Task: estimate the r2SCAN+rVV10//rev-vdW-DF2 result for AlF2I adsorbed on Al/Co-terminated CoAl(110) (remark: the same calculation in rev-vdW-DF2 missed its lab check; a pose with a barely broken bond is lower; some starts fell apart, so it may be short-lived; the slab's lower magnetic state isn't used).
Answer: adsorption energy ΔE_ads (exothermic negative) -2.08 eV and formation energy relative to Al(s), HF(g), HI(g) and H2(g) -5.55 eV